| formula | system | functional | remark | E_ads for reactive adsorption from the gas phase (negative if exothermic) [eV] |
|---|---|---|---|---|
| Zr(NEtMe)4 adsorbed on β-Si3N4(0001) with 6.0 OH and 6.0 NH per nm² | coverage 0.67 per nm², reacted: ZrC12H33N4 (with H from the surface, on O) | HSE06-D3//r2SCAN+rVV10 | not checked against measurements; the surface is metastable, as it has a lower form; other products may be lower | -2.06 |